{"formula": "double perovskite NbScBa2O6", "sg": "Fm-3m, cubic", "xc": "GGA-PBE", "energy of formation [eV/atom]": -3.3}
{"formula": "B2NP", "sg": "P-6m2, hexagonal", "xc": "rVV10", "elastic constant C44 [GPa]": 7.18, "Poisson's ratio (Hill average)": 0.305}
{"formula": "InBi3S3Se3", "sg": "R3m, rhombohedral", "case": "+2% biaxial strain in the (001) plane, other dimensions held", "xc": "LDA", "mean electron mass [m_e]": 0.18}
{"formula": "Zn2SbBr", "sg": "P3m1", "case": "+1% uniaxial strain along [1-100]", "xc": "PBE+D3(BJ)", "density of states within about 0.2 eV of the Fermi level [states/eV per atom]": 0.150, "energy relative to the unstrained cell [meV/atom]": -0.184, "uniaxial stress, positive in tension [GPa]": -0.152}